## LaNiGa(010) surface (space group P21/c), terminated by Ni over LaGa
DFT (r2SCAN) results
Δz of surface Ni (positive away from the slab center): -0.27 Å

## BiTaO4 (bismuth tantalate) (space group Pnc2), (100) surface plane, terminated by half a layer of Bi over O
DFT (r2SCAN) results
Δz of surface Bi (positive away from the slab center): -0.48 Å

## Mg2Cu3Si(10-10) surface (space group P63/mmc), terminated by Mg2Cu over 2 Cu
DFT (r2SCAN) results
Δz of surface Mg (positive away from the slab center): 0.02 Å
Δz of surface Cu (positive away from the slab center): -0.06 Å

## FeNi4(101) surface (space group I4/m), terminated by half a layer of Fe over Ni
DFT (r2SCAN) results
Δz of surface Fe (positive away from the slab center): -0.18 Å

## Ba5Mg2(110) surface (space group Ibam), terminated by half a layer of Ba over Mg
DFT (r2SCAN) results
Δz of surface Ba (positive away from the slab center): -0.07 Å

## Nb4NiP(101) surface (space group P4/mcc), terminated by 2 Nb over NiP
DFT (r2SCAN) results
Δz of surface Nb (positive away from the slab center): -0.21 Å

## Y3Au2In(100) surface (space group P4/mmm), terminated by half a layer of Au2In over 3 Y
DFT (r2SCAN) results
Δz of surface Au (positive away from the slab center): -0.24 Å
Δz of surface In (positive away from the slab center): -0.22 Å

## CaLa2Se3(10-10) surface (space group P-3m1), terminated by Se (out of LaSe) over La (out of LaSe) and CaSe
r²SCAN+rVV10 results
Δz of surface Se (positive away from the slab center): -0.26 Å

## V6GaSi (space group Pm-3), (110) surface, ending in half a plane of V over 2 V and GaSi
DFT (r2SCAN) results
Δz of surface V (positive away from the slab center): -0.24 Å

## SmMnSi(103) surface (space group P4/nmm), terminated by Si over Sm, Mn and Si
DFT (r2SCAN) results
Δz of surface Si (positive away from the slab center): -0.19 Å

## K2MgCl4 (space group I4/mmm), (001) surface, ending in Cl over K
r²SCAN+rVV10 results
Δz of surface Cl (positive away from the slab center): 0.01 Å

## BaSbSe2F(001) surface (space group P-1), terminated by Se over Sb2Se
r²SCAN+rVV10 results
Δz of surface Se (positive away from the slab center): 0.06 Å

## Ba4RhO6(11-20) surface (space group R-3c), terminated by 2 Ba over 2 O
DFT (r2SCAN) results
Δz of surface Ba (positive away from the slab center): -0.19 Å

## Cu2HgSiTe3Se (space group Cm), (010) surface, ending in CuTe over HgSiTeSe
r²SCAN+rVV10 results
Δz of surface Te (positive away from the slab center): 0.25 Å
Δz of surface Cu (positive away from the slab center): -1.02 Å

## Sr3Fe2WO9(110) surface (space group C2/m), terminated by half a layer of Fe over O (out of SrO3), half a layer of Fe, SrO2 (out of SrO3), half a layer of Fe and SrO
r²SCAN+U results
Δz of surface Fe (positive away from the slab center): -0.33 Å

## vacancy-ordered double perovskite rubidium hexachloropalladate(110) surface (space group Fm-3m), terminated by 2 Cl over Rb2PdCl2
r²SCAN+rVV10 results
Δz of surface Cl (positive away from the slab center): -0.04 Å

## Sr3Ga4O9 (space group P-1), (001) surface, ending in GaO over O
DFT (r2SCAN) results
Δz of surface O (positive away from the slab center): -0.03 Å
Δz of surface Ga (positive away from the slab center): -0.31 Å

## NdCuSi(10-10) surface (space group P63/mmc), terminated by half a layer of Nd over CuSi
DFT (r2SCAN) results
Δz of surface Nd (positive away from the slab center): -0.08 Å

## HgInPSe(11-20) surface (space group R3m), terminated by HgInPSe over HgInPSe
r²SCAN+rVV10 results
Δz of surface Hg (positive away from the slab center): -0.50 Å
Δz of surface P (positive away from the slab center): 0.21 Å
Δz of surface In (positive away from the slab center): -0.54 Å
Δz of surface Se (positive away from the slab center): 0.29 Å

## Co2GaAl(111) surface (space group Fm-3m), terminated by half a layer of Al over Co
DFT (r2SCAN) results
Δz of surface Al (positive away from the slab center): -0.05 Å

## Na2VO(P2O7) (space group P21/c), (010) surface plane, terminated by O over Na
r²SCAN+U results
Δz of surface O (positive away from the slab center): -0.06 Å

## NiAs-type manganese antimonide(0001) surface, terminated by half a layer of Mn over Sb
DFT (r2SCAN) results
Δz of surface Mn (positive away from the slab center): -0.18 Å

## Ba2Ga2SiO7(100) surface (space group P21), terminated by half a layer of Ba over O
DFT (r2SCAN) results
Δz of surface Ba (positive away from the slab center): -0.44 Å

## Sr3Se2S(10-11) surface (space group P-3m1), terminated by half a layer of S over Sr
r²SCAN+rVV10 results
Δz of surface S (positive away from the slab center): -0.14 Å